First-principles data

crystal & symmetry & functional & result \\
\hline
Rb$_{4}$La$_{3}$PuO$_{8}$ & R-3m, no. 166 & r²SCAN+U & number of electrons in occupied 4p states per Rb atom 5.9; normalized first moment of the occupied Rb 4p projected density of states about the VBM -12.42 eV; number of electrons in occupied 5d states per La atom 1.2; normalized first moment of the occupied La 5d projected density of states about the VBM -3.73 eV; number of electrons in occupied 4f states per La atom 0.2; normalized first moment of the occupied La 4f projected density of states about the VBM -2.93 eV \\
Ba2Ga5Al3 & Ibam & r2SCAN meta-GGA & number of electrons in occupied 3p states per Al atom 2.2; Al 3p-band center vs. E$_{F}$ (occupied states) -3.28 eV \\
NbCr$_{2}$Ni$_{9}$ & P4/mmm, no. 123 & r2SCAN meta-GGA & number of electrons in occupied 4d states per Nb atom 4.4; Nb 4d-band center vs. E$_{F}$ (occupied states) -3.71 eV; number of electrons in occupied 3d states per Cr atom 5.1; Cr 3d-band center vs. E$_{F}$ (occupied states) -2.30 eV; number of electrons in occupied 3d states per Ni atom 8.8; Ni 3d-band center vs. E$_{F}$ (occupied states) -2.22 eV \\
CsHgTe2 & Cccm & r²SCAN+rVV10 & number of electrons in occupied 5p states per Te atom 4.7; Te 5p-band center vs. E$_{F}$ (occupied states) -2.23 eV \\
RhPtZnAl & F-43m, no. 216 & r2SCAN meta-GGA & number of electrons in occupied 3p states per Al atom 2.4; Al 3p-band center vs. E$_{F}$ (occupied states) -4.91 eV \\
CsMgSbTe3 & Cmc21 & r²SCAN+rVV10 & number of electrons in occupied 5p states per Cs atom 6.0; normalized first moment of the occupied Cs 5p projected density of states about the VBM -8.73 eV; number of electrons in occupied 5s states per Sb atom 1.9; normalized first moment of the occupied Sb 5s projected density of states about the VBM -8.63 eV; number of electrons in occupied 5p states per Sb atom 2.7; number of electrons in occupied 5s states per Te atom 1.9 \\
LiTi2CoIr2Al2 & P-4m2 & r2SCAN meta-GGA & number of electrons in occupied 3p states per Al atom 2.6; Al 3p-band center vs. E$_{F}$ (occupied states) -3.32 eV \\
Na$_{5}$HfAs$_{3}$ & P2$_{1}$/c, no. 14 & r2SCAN meta-GGA & number of electrons in occupied 5d states per Hf atom 2.8; number of electrons in occupied 4s states per As atom 1.7; normalized first moment of the occupied As 4s projected density of states about the VBM -9.52 eV; number of electrons in occupied 4p states per As atom 4.4; normalized first moment of the occupied As 4p projected density of states about the VBM -1.39 eV \\
Sc8C2O & C2/m & r2SCAN meta-GGA & number of electrons in occupied 3d states per Sc atom 1.8; Sc 3d-band center vs. E$_{F}$ (occupied states) -1.59 eV; number of electrons in occupied 2p states per C atom 3.5; C 2p-band center vs. E$_{F}$ (occupied states) -2.75 eV; number of electrons in occupied 2p states per O atom 5.0; O 2p-band center vs. E$_{F}$ (occupied states) -5.95 eV \\
Ti$_{8}$Sn$_{2}$Bi & C2/m, no. 12 & r2SCAN meta-GGA & number of electrons in occupied 6s states per Bi atom 1.6; Bi 6s-band center vs. E$_{F}$ (occupied states) -12.16 eV; number of electrons in occupied 6p states per Bi atom 3.7; Bi 6p-band center vs. E$_{F}$ (occupied states) -3.96 eV \\
K$_{2}$AuVS$_{4}$ & Fddd, no. 70 & r²SCAN+rVV10 & number of electrons in occupied 3p states per S atom 4.7; normalized first moment of the occupied S 3p projected density of states about the VBM -2.96 eV \\
Rh2PdSn & I4/mmm & r2SCAN meta-GGA & number of electrons in occupied 5p states per Sn atom 2.5; Sn 5p-band center vs. E$_{F}$ (occupied states) -4.09 eV \\
ScFe$_{5}$Al$_{7}$ & Imm2, no. 44 & r2SCAN meta-GGA & number of electrons in occupied 3d states per Sc atom 2.0; Sc 3d-band center vs. E$_{F}$ (occupied states) -1.93 eV; number of electrons in occupied 3d states per Fe atom 6.9; Fe 3d-band center vs. E$_{F}$ (occupied states) -2.46 eV; number of electrons in occupied 3p states per Al atom 2.4; Al 3p-band center vs. E$_{F}$ (occupied states) -3.73 eV \\
SrNpIrO$_{6}$ & P-31c, no. 163 & r²SCAN+U & number of electrons in occupied 6d states per Np atom 1.6; normalized first moment of the occupied Np 6d projected density of states about the VBM -4.82 eV; number of electrons in occupied 5f states per Np atom 3.6; normalized first moment of the occupied Np 5f projected density of states about the VBM -2.31 eV; number of electrons in occupied 5d states per Ir atom 6.6; normalized first moment of the occupied Ir 5d projected density of states about the VBM -3.67 eV \\
NiPtPoO6 & P42nm & r²SCAN+U & number of electrons in occupied 3d states per Ni atom 8.1; Ni 3d-band center vs. E$_{F}$ (occupied states) -3.03 eV; number of electrons in occupied 5d states per Pt atom 7.4; Pt 5d-band center vs. E$_{F}$ (occupied states) -4.04 eV; number of electrons in occupied 6p states per Po atom 1.4; Po 6p-band center vs. E$_{F}$ (occupied states) -5.73 eV \\
Na$_{2}$PmYTe$_{4}$ & P2/m, no. 10 & r²SCAN+rVV10 & number of electrons in occupied 5d states per Pm atom 1.9; number of electrons in occupied 4d states per Y atom 1.8; number of electrons in occupied 5s states per Te atom 1.7; normalized first moment of the occupied Te 5s projected density of states about the VBM -10.21 eV; number of electrons in occupied 5p states per Te atom 4.8; normalized first moment of the occupied Te 5p projected density of states about the VBM -1.77 eV \\